DFT results

* the reaction WBr5(g) + 5/2 HCOOH(g) → W(s) + 5/2 CO2(g) + 5 HBr(g): RPBE//rev-vdW-DF2 (remark: this method missed its lab check, putting depositions too far uphill) electronic reaction energy 0.46 eV, reaction free energy with each gas at 1 bar (200 °C) -2.43 eV, reaction free energy with each gas at 1 bar (300 °C) -2.93 eV, reaction free energy with each gas at 1 bar (400 °C) -3.42 eV
* reaction Pt(CH3)3Cp(g) + 8 HCOOH(g) → Pt(s) + 16 CO(g) + 15 H2(g): rev-vdW-DF2 (remark: this method missed its lab check, putting depositions too far uphill) electronic reaction energy 18.94 eV, reaction free energy with each gas at 1 bar (200 °C) 1.08 eV, reaction free energy with each gas at 1 bar (300 °C) -1.87 eV, reaction free energy with each gas at 1 bar (400 °C) -4.84 eV
* reaction Mo(PhEt)2(g) + 8 HCOOH(g) → Mo(s) + PhEt(g) + 16 CO(g) + 13 H2(g), PhEt: ethylbenzene: rev-vdW-DF2 (remark: this method missed its lab check, putting depositions too far uphill) electronic reaction energy 19.44 eV, reaction free energy with each gas at 1 bar (200 °C) 1.89 eV, reaction free energy with each gas at 1 bar (300 °C) -1.06 eV, reaction free energy with each gas at 1 bar (400 °C) -4.03 eV
* reaction Ni(acac)2(g) → Ni(s) + 3 C2H4(g) + 4 CO(g) + H2(g), acac: acetylacetonate: RPBE//rev-vdW-DF2 (remark: this method missed its lab check, putting depositions too far uphill) electronic reaction energy 5.30 eV, reaction free energy with each gas at 1 bar (200 °C) -0.63 eV, reaction free energy with each gas at 1 bar (300 °C) -1.72 eV, reaction free energy with each gas at 1 bar (400 °C) -2.79 eV